* single Sc-for-Ir substitution 4.4 Å under the mixed Al–Ir termination of IrAl(110): rev-vdW-DF2 height of Sc above the clean surface's top atoms -4.29 Å, displacement of Sc from the lattice site 0.13 Å, distance from Sc to the nearest Al 2.73 Å, distance from Sc to the nearest Ir 2.84 Å, Bader charge of Sc 1.31 e, largest displacement of a host atom 0.22 Å
* Sc in place of one Ta atom 3.3 Å below the Si-terminated TaSi2(10-12) surface: rev-vdW-DF2 height of Sc above the clean surface's top atoms -3.13 Å, displacement of Sc from the lattice site 0.18 Å, distance from Sc to the nearest Si 2.64 Å, distance from Sc to the nearest Ta 3.16 Å, Bader charge of Sc 1.29 e, largest displacement of a host atom 0.66 Å
* Sc in place of one Rh atom 1.8 Å below the Rh(100) surface: rev-vdW-DF2 height of Sc above the clean surface's top atoms -1.77 Å, displacement of Sc from the lattice site 0.06 Å, distance from Sc to the nearest Rh 2.65 Å, Bader charge of Sc 1.44 e, largest displacement of a host atom 0.06 Å
* (100) face of palladium with one scandium atom incorporated substitutionally in its first atomic layer: rev-vdW-DF2 height of Sc above the clean surface's top atoms 0.05 Å, displacement of Sc from the lattice site 0.05 Å, distance from Sc to the nearest Pd 2.74 Å, Bader charge of Sc 1.50 e, largest displacement of a host atom 0.05 Å
* Sc_Ti defect at a depth of 4.6 Å in Si/Ti-terminated C54-TiSi2(131), axes a < b < c: rev-vdW-DF2 height of Sc above the clean surface's top atoms -4.56 Å, displacement of Sc from the lattice site 0.04 Å, distance from Sc to the nearest Si 2.60 Å, distance from Sc to the nearest Ti 3.21 Å, Bader charge of Sc 1.24 e, largest displacement of a host atom 0.10 Å
* (0001) face of titanium with one scandium atom incorporated substitutionally in its first atomic layer: rev-vdW-DF2 (remark: magnetic, but relaxed without spin) height of Sc above the clean surface's top atoms 0.59 Å, displacement of Sc from the lattice site 0.59 Å, distance from Sc to the nearest Ti 3.01 Å, Bader charge of Sc 0.73 e, largest displacement of a host atom 0.09 Å